First-principles data

orthorhombic Ga5N4As [Imm2, No. 44] / r2SCAN meta-GGA / formation energy from the elements -0.41 eV/atom
hexagonal Ta3AlB8 [P6/mmm, No. 191] / DFT (PBEsol) / density of electronic states g(E) within roughly 0.4 eV on either side of the Fermi level 0.233 states/eV per atom / shear modulus (VRH average) 166.4 GPa / Young's modulus (Voigt–Reuss–Hill average) 412.1 GPa / elastic stiffness c11 594.3 GPa / elastic stiffness c12 74.93 GPa / elastic stiffness c13 157.4 GPa
tetragonal LaCuTe [P4/nmm, No. 129] / r2SCAN meta-GGA / density of electronic states g(E) within roughly 0.2 eV on either side of the Fermi level 0.148 states/eV per atom
tetragonal BaTiN2 [P4/nmm, No. 129] / DFT-LDA / average volume per atom 15.3 Å³ per atom
tetragonal CsRb3S2 [P-4m2, No. 115] / r2SCAN meta-GGA / average volume per atom 40.7 Å³ per atom
monoclinic Mg2SnPbS2Se2 [Cm, No. 8], -2% [001] uniaxial strain / r2SCAN meta-GGA (remark: without LO-TO splitting) / maximum zone-center phonon frequency (no LO-TO splitting) 333 cm-1
tetragonal PbAgO2 [P4/mmm, No. 123] / r2SCAN meta-GGA / Debye temperature from elastic constants 277.0 K
orthorhombic Ni5Al3 [Cmmm, No. 65] / OFR2 / density of electronic states g(E) within roughly 0.2 eV on either side of the Fermi level 0.482 states/eV per atom
Rh3Ga2Al [P4/mmm] / DFT (PBEsol) / bulk modulus 212 GPa
trigonal SrMg5P4 [P-3m1, No. 164] / optB88-vdW / formation energy from the elements -0.93 eV/atom
rhombohedral Zn2Mg2SeTe3 [R3m, No. 160], -1% [11-20] uniaxial strain / r2SCAN meta-GGA / theoretical minimum direct energy gap 2.051 eV
orthorhombic LaGaAl [Amm2, No. 38] / DFT (PBEsol) / formation energy from the elements -0.60 eV/atom
Na2In2S3Se [C2], on the lattice of Ag2In2S3Se / HSE06 hybrid DFT (remark: without LO-TO splitting) / maximum zone-center phonon frequency (no LO-TO splitting) 353 cm-1
La2SSeH2 [P-3m1], on the lattice of Y2SSeH2 / G0W0+BSE / index of refraction n at a wavelength of 589 nm accounting for electron-hole attraction 2.830
tetragonal SrCaSF2 [P4/mmm, No. 123], periodic 2/2 multilayer / DFT (PBEsol) / effective mass of electrons 0.63 m_e
gamma-copper iodide [F-43m, No. 216], under 2 GPa pressure / DFT-LDA / Poisson's ratio (Voigt–Reuss–Hill average) 0.376 / polycrystalline longitudinal sound velocity 3.738 km s⁻¹ / transverse sound velocity v_t of the polycrystalline aggregate 1.668 km s⁻¹ / Debye temperature from elastic constants 192.8 K; vs experiment: CuI (F-43m) at ambient pressure: Debye temperature 180 K; CuI (zincblende, F-43m) at ambient pressure: longitudinal speed of sound 2.797 km/s (single crystal, 300 K, Hill average of single-crystal constants, ultrasonic pulse)
monoclinic Cu2B2STeSe2 [C2, No. 5] / DFT (PBEsol) / theoretical VBM–CBM gap 0.95 eV
monoclinic Ge2SnS4 [C2/m, No. 12] / PET-OMAD-S (machine-learned potential) / shear modulus (VRH average) 25.07 GPa / Young's modulus (Voigt–Reuss–Hill average) 63.47 GPa / highest zone-center phonon frequency of the computed cell 294.2 cm-1 / Poisson's ratio (Voigt–Reuss–Hill average) 0.266 / polycrystalline longitudinal sound velocity 4.260 km s⁻¹ / transverse sound velocity v_t of the polycrystalline aggregate 2.405 km s⁻¹
rhombohedral AlB4P3As2 [R3m, No. 160], under 3 GPa pressure / r2SCAN meta-GGA / change in cell volume -2.172 %
tetragonal Mg5ZnO6 [P-4m2, No. 115], under 6 GPa pressure / r2SCAN meta-GGA / average volume per atom 13.7 Å³ per atom
cubic NiCu [Pm-3m, No. 221] / HISS / density of electronic states g(E) within roughly 0.2 eV on either side of the Fermi level 0.536 states/eV per atom / spin polarization near E_F -62.09 % / largest single-site spin moment (m_max) 0.887 Bohr magnetons
orthorhombic ScBa2TaO6 [Amm2, No. 38] / r2SCAN meta-GGA (remark: doubtful) / effective mass of electrons 0.68 m_e
rhombohedral MgSe2 [R-3m, No. 166] / DFT (PBEsol) / wavenumber of the lowest-lying optical phonon at the Brillouin zone centre (negative if imaginary) 85.03 cm-1
tetragonal YRu2GeP [I4mm, No. 107] / HSE12s / theoretical VBM–CBM gap 0.00 eV